| Crystal | Space group | Case | Method | Remark | Result |
|---|---|---|---|---|---|
| Ga5AlN6 | R3, rhombohedral | - | GW (G0W0@PBEsol) | - | computed minimum direct energy gap 3.569 eV |
| Mg6S3SeTe2 | P3m1, trigonal | - | PET-OMat-S (machine-learned potential) | - | atomic volume 27.2 A^3/atom |
| WAl3 | I4/mmm | - | PET-MAD-S 1.6 (machine-learned potential) | without LO-TO splitting | maximum zone-center phonon frequency (no LO-TO splitting) 390 cm⁻¹ |
| AgInTe2 (silver indium ditelluride) | P-4m2, tetragonal | shear strain of +3.6% between the [001] and [110] directions | SevenNet-l3i5 (machine-learned potential) | - | total energy per atom referenced to zero strain 2.032 meV/atom; τ_shear 0.518 GPa |